We ran GGA-PBEsol on SrZn2Ga in R-3m and found that its bulk modulus B0 is 47 GPa.
We ran GGA-PBEsol on rhombohedral Cs4SSe in R-3m, rhombohedral and found that its bulk modulus B0 is 15 GPa.